{"formula": "Fe2S3N", "sg": "Pm", "xc": "r2SCAN meta-GGA", "density of electronic states g(E) within roughly 0.4 eV on either side of the Fermi level [states/eV per atom]": 0.193, "spin polarisation of the electronic states near the Fermi level [%]": -11.47, "isotropic shear modulus μ (Hill approximation) [GPa]": 125.7, "Hill Young's modulus E_H [GPa]": 300.0, "maximum zone-centre phonon frequency ω_max of the modelled cell [cm-1]": 561.1, "highest spin magnetic moment among all atomic sites [μ_B]": 1.119}
{"formula": "PtCoO2", "sg": "R-3m", "case": "Cd substituting for Co, 1 in 7", "xc": "OFR2", "remark": "doubtful", "density of electronic states g(E) within roughly 0.4 eV on either side of the Fermi level [states/eV per atom]": 0.503}